First-principles data

r²SCAN+U predicts that Mn2VO4 (space group P1) has a formation energy per atom of -2.2 eV per atom.